Crystal  Case  Functional  Remark  Result
(Mg, Ta) co-doped rutile TiO<sub>2</sub> with 1 Mg and 2 Ta on Ti sites in 16 formula units  lowest-energy configuration in the search, zero-stress geometry, symmetry Cm, a ≤ b along the parent rutile axes  PBEsol on r2SCAN+rVV10 geometries  not checked against measurements; the rutile cell can't hold a distortion that may lower it  site-averaged aa component of the Mg Born effective charge tensor 2.48 e; mean Born charge of magnesium in the b direction 2.48 e; site-averaged BEC of Mg along c 2.53 e; site-averaged aa component of the O Born effective charge tensor -2.99 e; mean Born charge of oxygen in the b direction -2.99 e; site-averaged BEC of O along c -3.61 e
Si  complex formed by an Al substitutional and a B substitutional (Al<sub>Si</sub>–B<sub>Si</sub>), charge -1, spin 1/2, about C3v symmetry, nucleus: Al with 1 B at 2.28 Å and 3 Si at 2.46 Å, part of the defect, 2.28 Å from the atom with the most spin  PBEsol on HSE06 geometries  probably depends on the cell's size  ²⁷Al C<sub>Q</sub> 0.64 MHz; spin density integrated over the atom's Voronoi cell 0.059 electrons
AlMe2Cl adsorbed on bare tetragonal W2N(001), of the β-Mo2N type  0.68 intact molecules per nm²  r2SCAN+rVV10  this method missed its lab check; the surface is metastable, as it has a lower form  E<sub>ads</sub> (vs. ½ [AlMe2Cl]2) -2.49 eV
the gas-phase ion-pair formation e⁻ + MoSF4 → MoF4⁺ + S⁻ + e⁻  -  ωB97M-V//ωB97X-D3(BJ)  not checked against measurements; unsure, as CCSD(T) disagrees  thermochemical onset at 0 K 10.86 eV
MgO  vacancy-mediated F diffusion on the O sublattice, path: the lowest for long-range travel, charge +1  HSE06  not checked against measurements  migration barrier 4.06 eV
wurtzite Al<sub>0.75</sub>Sc<sub>0.25</sub>N with 16.7% La on the cation sublattice  (0001) thin film under -1% biaxial strain, one quasirandom Al<sub>28</sub>Sc<sub>12</sub>La<sub>8</sub>N<sub>48</sub> supercell, monodomain state  r2SCAN  not checked against measurements  33 component of the piezoelectric stress tensor e 1.68 C/m²; 31 component of the piezoelectric stress tensor e -0.69 C/m²; 15 component of the piezoelectric stress tensor e -0.61 C/m²; e<sub>31</sub>,f -1.52 C/m²
amorphous InGaZnO<sub>4</sub> cooled from the melt at 270 K/ps  Zn atom (neighbours O at 1.92, 2.07, 2.07, 2.09 and 2.12 Å; nearest metal Zn at 3.02 Å; 4.39 Å from the defect) at interstitial H (charge 0; as H on metal; nearest metals Zn at 1.8 Å, Ga at 2.0 Å, Zn at 2.7 Å, In at 3.1 Å and Ga at 3.1 Å)  r2SCAN  a learned potential made the glass; the structure isn't a minimum in HSE06; the isotropic part lacks core polarization; this form is never the stable one in HSE06  isotropic value of the ⁶⁷Zn hyperfine A tensor -4.9 MHz; principal ⁶⁷Zn HFCC (smallest in magnitude) -3.6 MHz; ⁶⁷Zn hyperfine coupling A<sub>yy</sub> (intermediate-magnitude principal value) -4.6 MHz; principal value of A(⁶⁷Zn) with the largest magnitude -6.6 MHz
vitreous Si<sub>3</sub>N<sub>4</sub>  reaction Si-N + NH3 → Si-NH2 + H-N of one molecule with one Si-N bond, at one 1.65 Å bond picked for a low transition state and for a low product, with the attacked Si bonded to 4 N, and the leaving N to 3 Si at angles of 118° and 132° to the bond, before the molecule comes  r2SCAN+rVV10  a learned potential made the glass  net charge on the attacked Si by Bader partitioning 3.07 e; Bader effective charge of the departing N atom -2.32 e